rev-vdW-DF2//r²SCAN+rVV10 gives the reaction GeH4(g) → GeH3* + H* (dissociative adsorption) at the two atoms of one dimer (bare Si and bare Si) on H/Si(001)-(2×1), H-covered everywhere but the reaction site (2.36 nm² surface cell) (remark: not checked against measurements) a reactant adsorption energy (negative if bound) of -0.32 eV and a reaction energy from separated reactants to product of -2.29 eV.
HSE06-D3(BJ)//r²SCAN+rVV10 predicts that the reaction O-H* + AlMe3 → O-AlMe2* + CH4 (first ligand exchange) on amorphous SiO2 with 4.1 OH per nm² (1.45 nm² cell) (remark: not checked against measurements; one patch of a glass that a learned potential made) has an E_ads before reaction (negative = bound) of -1.10 eV, an E_rxn (non-interacting reactants to non-interacting products) of -2.43 eV, a final-state energy with the by-product desorbed, referenced to the isolated reactants (best site found) of -2.64 eV, a reaction energy from isolated reactants to adsorbed products (before desorption) of -2.53 eV and an energy cost of releasing the product molecule from the surface into the gas phase of 0.10 eV.